We ran r²SCAN+rVV10 on Cs$_{4}$PtP$_{2}$ (space group R-3m) and found that its sizes of spin moments (with spin-orbit coupling, Pt) is 0.45 μB and its sizes of spin moments (with spin-orbit coupling, P) is 0.21 μB.

When AgBi$_{3}$O$_{4}$Cl$_{2}$ (space group Amm2) is calculated with r2SCAN, the field gradient Vzz (Ag) is 2.95 ×10²¹ V/m², the field gradient's asymmetry (Ag) is 0.25, the field gradient Vzz (O) is -5.54 ×10²¹ V/m², the field gradient's asymmetry (O) is 0.24, the quadrupole coupling size (O) is 3.43 MHz and the highest NQR line (O) is 1.02 MHz.

We ran r2SCAN on La2In3 (space group Fdd2) and found that its electrons per atom (filled shells, La 5d) is 2.1, its band centre from the Fermi level (filled shells, La 5d) is -1.56 eV, its electrons per atom (filled shells, La 4f) is 0.1, its band centre from the Fermi level (filled shells, La 4f) is -1.06 eV, its electrons per atom (filled shells, In 5s) is 1.1 and its band centre from the Fermi level (filled shells, In 5s) is -5.37 eV.

When CaPbGa$_{4}$O$_{8}$ (space group Imm2) is calculated with r2SCAN, the electron mass (along b) is 0.90 m_e, the electron mass (along c) is 1.2 m_e and the electron mass (along a) is 2.3 m_e.

We ran r2SCAN on MgIn$_{4}$Sn$_{5}$ (space group P4/mmm) and found that its plasma frequency is 8.75 eV, its rms Fermi velocity is 12.6 ×10⁵ m/s, its resistivity times mean free path is 8.45 ×10⁻¹⁶ Ω m², its lowest plasma frequency is 8.45 eV, its highest plasma frequency is 9.32 eV and its resistivity times mean free path along best axis is 7.70 ×10⁻¹⁶ Ω m².

When SrAg$_{2}$As$_{2}$ (space group I4/mmm) is calculated with r2SCAN, the absorption of a small sphere in water (400 to 700 nm) is 12 μm²/μm³ and the absorption of a small sphere in water (700 to 1350 nm) is 7.2 μm²/μm³.

When BaIn$_{2}$HfF$_{8}$ (space group P2/m) is calculated with r2SCAN, the mean Bader charge (Ba) is 1.74 e, the mean Bader charge (In) is 0.94 e, the mean Bader charge (Hf) is 2.91 e and the mean Bader charge (F) is -0.82 e.

We ran r²SCAN+rVV10 on HfGeTe3 (space group Pnma) and found that its electrons per atom (filled shells, Te 5p) is 4.3 and its band centre from the valence band top (filled shells, Te 5p) is -2.81 eV.

When Na$_{6}$P$_{4}$O$_{10}$·4H$_{2}$O (space group P-1) is calculated with r2SCAN, the elastic constant (C44) is 22.8 GPa, the elastic constant (C55) is 16.7 GPa, the elastic constant (C66) is 24.5 GPa, the elastic constant (C14) is -0.1 GPa, the elastic constant (C15) is -1.5 GPa and the elastic constant (C16) is -2.9 GPa.

When CaAgCu$_{2}$F$_{8}$ (space group I-4) is calculated with r²SCAN+U, the net moment is 0.08 μB per atom.

When NiZrF$_{6}$ (space group R-3) is calculated with r²SCAN+U, the field gradient Vzz (Ni) is -0.052 ×10²¹ V/m², the field gradient's asymmetry (Ni) is 0.01, the quadrupole coupling size (Ni) is 0.203 MHz, the highest NQR line (Ni) is 0.102 MHz, the field gradient Vzz (Zr) is -0.64 ×10²¹ V/m² and the field gradient's asymmetry (Zr) is 0.02.

When Mg$_{3}$In$_{13}$ (space group P4/mmm) is calculated with r2SCAN, the mean Bader basin volume (Mg) is 8.6 Å³ and the mean Bader basin volume (In) is 28.5 Å³.

When Co$_{3}$Te$_{4}$ (space group Fd-3m) is calculated with r2SCAN, the states at Fermi level with spin-orbit coupling is 0.30 per eV per atom.

When (NH4)2MoO4 (space group C2/m) is calculated with r²SCAN+rVV10 shifted to the HSE06 gap, the onset of direct absorption at 1 per μm is 6.11 eV, the calculated onset above band gap is 0.14 eV, the onset of direct absorption at 10 per μm is 6.18 eV, the direct absorption at 589 nm is 0.00 per μm and the efficiency of an ideal solar cell 0.5 μm thick by direct absorption is 0.0 %.

We ran r²SCAN+rVV10 on RbSrInCl$_{6}$ (space group P-31c) and found that its field gradient Vzz (Cl) is 10.7 ×10²¹ V/m², its field gradient's asymmetry (Cl) is 0.31, its quadrupole coupling size (Cl) is 21.1 MHz and its highest NQR line (Cl) is 10.7 MHz.

When Ba$_{2}$MgCuZn$_{2}$ (space group Ibam) is calculated with r2SCAN, the quadrupole coupling size (Mg) is 7.26 MHz, the highest NQR line (Mg) is 2.14 MHz, the field gradient Vzz (Cu) is 3.48 ×10²¹ V/m², the field gradient's asymmetry (Cu) is 0.56, the quadrupole coupling size (Cu) is 18.5 MHz and the highest NQR line (Cu) is 9.71 MHz.

When Mn$_{7}$Fe$_{3}$ (space group P2$_{1}$) is calculated with r2SCAN, the states at the Fermi level is 0.71 per eV per atom.

We ran r2SCAN on MgZn$_{12}$ (space group I4/mmm) and found that its calculated band gap is 0.00 eV.

When PtCrSbO$_{6}$ (space group P4$_{2}$nm) is calculated with r²SCAN+U, the bulk modulus is 236 GPa.

When Rb$_{4}$Br$_{3}$F (space group P2/c) is calculated with r²SCAN+rVV10, the mean Bader charge (Rb) is 0.84 e, the mean Bader charge (Br) is -0.83 e and the mean Bader charge (F) is -0.89 e.

When Sr$_{3}$MgH$_{8}$ (space group P6$_{3}$mc) is calculated with r2SCAN, the mean Bader basin volume (Sr) is 18.4 Å³, the mean Bader basin volume (Mg) is 5.9 Å³ and the mean Bader basin volume (H) is 11.5 Å³.

We ran r2SCAN on EuO (space group Fm-3m) and found that its mean Bader charge (Eu) is 1.47 e and its mean Bader charge (O) is -1.47 e.

When TlBa$_{2}$LaSe$_{4}$ (space group P2/m) is calculated with r²SCAN+rVV10, the hole mass (at 15° from the normal to the ab plane) is 0.35 m_e, the hole mass (along b) is 0.40 m_e and the hole mass (at 15° from a) is 1.0 m_e.

We ran r2SCAN on Na$_{3}$Pa$_{2}$NpN$_{6}$ (space group C2/m) and found that its energy of formation is -1.32 eV per atom.

When Gd3MoO7 (space group P212121) is calculated with r²SCAN+U, the largest spin moment within a sphere is 6.86 μB, the mean spin splitting in the top 1 eV of filled states is 0.002 eV, the mean spin splitting in the bottom 1 eV of empty states is 0.003 eV and the best other order less best altermagnet is 0.8 meV per magnetic atom.

When Na$_{5}$InS$_{4}$ (space group P2$_{1}$/m) is calculated with HSE06, the calculated least direct gap is 3.06 eV and the calculated band gap with spin-orbit coupling is 3.05 eV.

When RbLiNp$_{2}$S$_{4}$ (space group Cmcm) is calculated with r2SCAN, the distance to the next valence band of its spin is 0.26 eV.

When In$_{7}$IrVO$_{8}$ (space group F-43m) is calculated with r2SCAN, the elastic constant (C11) is 234 GPa, the elastic constant (C12) is 80.3 GPa and the elastic constant (C44) is 36.2 GPa.

We ran r2SCAN on tetragonal Zr$_{2}$Cu and found that its mean Bader basin volume (Zr) is 18.5 Å³ and its mean Bader basin volume (Cu) is 19.8 Å³.

We ran r2SCAN on Sc$_{2}$AgAu (space group Fm-3m) and found that its wavelength (dip in reflectance) is 530 nm and its reflectance (dip in reflectance) is 26 %.

When Gd$_{4}$NS$_{3}$Cl$_{3}$ (space group P6$_{3}$mc) is calculated with r2SCAN, the energy of formation is -2.40 eV per atom.

We ran r2SCAN on CsPuF$_{3}$ (space group C2/m) and found that its energy above hull is 99 meV/atom, its cohesive energy is 4.63 eV/atom, its density is 6.35 g/cm³ and its formation energy with spin-orbit coupling is -3.267 eV/atom.